DFT results

Crystal, Symmetry, Method, Remark, "Energy of mixing ΔE_mix (reference states: CsRb2Au3Sb2 and CsRb2Au3As2, both in space group R-3m) [meV/atom]"
Cs2Rb4Au6Sb3As, Pm, HSE, doubtful: it includes the strain energy of another functional's geometry, 1.634